Computed values

- SnAl2GeP4 [Amm2], Amm2 order with 100% unlike pairs: OFR2 (remark: doubtful: it includes the strain energy of another functional's geometry) heat of formation -0.19 eV atom⁻¹
- ordered Sn0.25Ge0.75Te [No. 166]: SevenNet-0 (machine-learned potential) heat of formation -0.16 eV atom⁻¹
- Hf4AlC3 [No. 194]: DFT (LDA) (remark: doubtful: it includes the strain energy of another functional's geometry) heat of formation -0.89 eV atom⁻¹
- VMn3 [No. 221]: MS-B86bl heat of formation 0.21 eV atom⁻¹
- Pu3Ge [No. 99]: rev-vdW-DF2 (remark: doubtful: it includes the strain energy of another functional's geometry) heat of formation -0.55 eV atom⁻¹
- RuNiGe2Si2 [No. 166]: DFT-r2SCAN heat of formation -0.15 eV atom⁻¹
- TiSn3S7Te [No. 156]: DFT-HSE06 (remark: doubtful: it includes the strain energy of another functional's geometry) heat of formation -0.56 eV atom⁻¹
- Na2LiMnH6 [No. 164]: RPA@PBEsol (remark: doubtful: it includes the strain energy of another functional's geometry) heat of formation -0.17 eV atom⁻¹
- Co4Au [No. 87], FM: RPA@PBEsol (remark: doubtful: it includes the strain energy of another functional's geometry) heat of formation 0.10 eV atom⁻¹
- SrRh2SiGe [No. 42], Fmm2 ordering: DFT-PBEsol heat of formation -0.89 eV atom⁻¹
- BaSrCd2Zn2N4 [No. 38]: DFT-PBEsol heat of formation 0.01 eV atom⁻¹
- MnAlSi [No. 129]: DFT-PBEsol heat of formation -0.36 eV atom⁻¹
- YMn2B2 [I4/mmm]: DFT-PBEsol heat of formation -0.41 eV atom⁻¹
- Cu2ZrS3 [P21/m]: DFT (LDA) (remark: doubtful: it includes the strain energy of another functional's geometry) heat of formation -0.93 eV atom⁻¹
- BaCa2GaO4F [No. 140]: PBEsol+D3(BJ) (remark: doubtful: it includes the strain energy of another functional's geometry) heat of formation -3.13 eV atom⁻¹
- Li2TiI6 [P-31m]: PET-OMAD-S+D3(BJ) (machine-learned potential) heat of formation -1.29 eV atom⁻¹
- C6H6In2F2O4 [No. 2]: r²SCAN+D3(BJ) heat of formation -0.75 eV atom⁻¹
- Sc3GaAl3N7 [No. 160]: WC (remark: doubtful: it includes the strain energy of another functional's geometry) heat of formation -1.65 eV atom⁻¹
- Mn2HgC [No. 166]: DFT-PBEsol heat of formation 0.01 eV atom⁻¹
- ZnAuAg3 [No. 8], ordered Cm structure with 56% unlike-atom pairs: PET-MAD-S 1.6 (machine-learned potential) heat of formation -0.05 eV atom⁻¹
- ScCu2TaO6 [No. 146]: DFT-PBEsol (remark: doubtful) heat of formation -2.06 eV atom⁻¹
- IrRh2Co2Ni3 [No. 69]: SOGGA (remark: doubtful: it includes the strain energy of another functional's geometry) heat of formation 0.05 eV atom⁻¹
- Ag2ZnSiS2Se2 [No. 5]: DFT-PBEsol heat of formation -0.40 eV atom⁻¹
- W5Ta [No. 123]: DFT-PBEsol heat of formation -0.06 eV atom⁻¹